Calculated properties

Calculations on the hydrogen interstitial (H_i) in the vicinity of the interface between HfO2/SiO2 and Si0.75Ge0.25(001) coherently strained to silicon (0.6 Å into the amorphous SiO2 from interface 4, the lower (001) face of Si0.75Ge0.25 against SiO2, bonded to 2 Si at charge +1, bonded to 1 Si at charge -1) with HISS (remark: one site in one model; shallow levels aren't counted; a lower state of another sort isn't counted; its depth differs with its charge) yield a stable charge state q at EF = EV (Si0.75Ge0.25) of 1 e and a q(EF = E_CBM), Si0.75Ge0.25 of -1 e.
Calculations on a Si vacancy near the SiO2/Si0.75Ge0.25(001) interface (Si0.75Ge0.25 strained to Si) (4.8 Å from interface 2 on the Si0.75Ge0.25 side, at a site with 1 Ge and 3 Si nearest neighbours) with HISS (remark: one site in one model; shallow levels aren't counted; a nearby site is lower; a lower state of another sort isn't counted) yield a stable charge state q at EF = EV (Si0.75Ge0.25) of 1 e and a q(EF = E_CBM), Si0.75Ge0.25 of -1 e.
Calculations on a Si vacancy near the interface of pseudomorphic Si0.75Ge0.25 on Si(001) (7.6 Å from interface 1 on the Si0.75Ge0.25 side, at a site with 1 Ge and 3 Si nearest neighbours) with HISS (remark: one site in one model; shallow levels aren't counted) yield a stable charge state q at EF = EV (Si0.75Ge0.25) of 1 e and a q(EF = E_CBM), Si0.75Ge0.25 of -2 e.